Calculated properties

Crystal  Symmetry  System  Theory  Remark  Result
rhombohedral Hf7C3  R-3m  Ta on the Hf site (site 4 of 4), 1 out of 28  r2SCAN  -  lattice parameter a 3.246 Å; unit-cell edge length c 54.91 Å; mean distance between the dopant and its 3 nearest neighbours 2.196 Å; relative change in volume per atom -0.626 %
AlGaTe5  P1  -  r²SCAN0  doubtful: it includes the strain energy of another functional's geometry  energy relative to the composition-weighted average of Al2Te5 and Ga2Te5 in their C2/m forms 0.415 meV per atom
tetragonal BaCu2O2  I41/amd  P on the O site, 1 out of 12  r2SCAN  -  total magnetization of the cell 1 Bohr magnetons; max. atomic spin moment m_s 0.215 Bohr magnetons
rhombohedral CoAgCu5  R3m  (11-20) surface, thickness t = 5.2 Å  PBEsol  doubtful  electronic density of states near the Fermi level (within about 0.2 eV) 0.554 states/eV per atom; spin polarization P close to the Fermi level -36.91 %
rhombohedral LiN3  R-3m  (11-20) surface, thickness t = 9.7 Å  sX-LDA  -  VBM depth below vacuum 6.72 eV
tetragonal Y2ZrAs3  I4/mmm  (100) surface, thickness t = 8.0 Å  r2SCAN  -  electronic density of states near the Fermi level (within about 0.2 eV) 0.332 states/eV per atom
orthorhombic In2Ga2Al3Sb7  Imm2  B on the Al site (site 1 of 2), 1 out of 6  SevenNet-0+D3(BJ) (machine-learned potential)  -  energy of substitution 1.83 eV
tetragonal Nb4NiGa  P4/mcc  neutral Ga vacancy, periodic cell with 24 atoms  PBEsol  -  electronic density of states near the Fermi level (within about 0.4 eV) 1.037 states/eV per atom
Cd5HgS4Se2  P3m1  Ag substituting for Hg, 1 in 4  HSE06  -  computed gap between the highest occupied and lowest unoccupied levels 0.000 eV
monoclinic AuGaS2  Cc  Sn on the Ga site, 1 out of 8  r²SCAN+D3(BJ)-ATM  -  total magnetization of the cell 1 Bohr magnetons; max. atomic spin moment m_s 0.175 Bohr magnetons
hexagonal MnWIr6  P-6m2  -  WC  not the ground state  magnetic moment per atom 0.30 μ_B/atom
monoclinic ordered Rb0.5K3.5HClBr2  Cm  -  PBEsol  -  formation energy per atom -1.46 eV atom⁻¹